First-principles data

## SiGe (Pnma), ε_[010] = +3%, uniaxial
PBE0 results
calculated VBM–CBM gap: 1.16 eV
observed: Si0.5Ge0.5 (alloy, amorphous): optical gap = 1.43 eV (film, hydrogenated a-Si,Ge:H, about 50 at.% Ge, magnetron sputtered, Tauc plot)

## Hg$_{5}$S$_{3}$Se$_{2}$ (R3m)
Stillinger-Weber (force field) results
volume per atom: 26.3 Å^3/atom